Computed values

An N atom (in C6H21HfN3O4Ta; bonded to 2 C and Hf; one of 3 alike) of the adsorbed product of the step Ta-O-H* + Hf(NMe2)4 → Ta-O-Hf(NMe2)3* + HNMe2 (earlier: TaCl5 binds at O-H and loses Cl as HCl, then H2O replaces the grafted group's Cl with OH, releasing HCl (four times)) on α-cristobalite SiO2(101) surface with 4.9 single silanol groups per nm² (adsorbed at an areal density of 0.61/nm²) was studied in r2SCAN ΔSCF on r2SCAN+rVV10 geometries (remark: not checked against measurements; the product may have lower forms), where its N 1s ΔBE (ref.: N bound to 2 C and 1 Hf in gaseous Hf[N(CH3)2]4) equals 0.16 eV, its initial-state component of the N 1s XPS chemical shift with respect to N bonded to 2 C and Hf in gaseous tetrakis(dimethylamido)hafnium equals 0.73 eV and its screening component of ΔEB(N 1s) vs. N bound to 2 C and Hf in TDMAH vapor equals -0.57 eV.